DFT results

formula; system; method; remark; newly formed In-O bond length in the product [angstrom]
non-crystalline HfO2 with 6.7 surface OH groups per square nanometer; reaction O-H* + InMe3 → O-InMe2* + CH4 (InMe3 = trimethylindium), 1.19 nm² supercell; r2SCAN+rVV10; one patch of a glass that a learned potential made; 2.25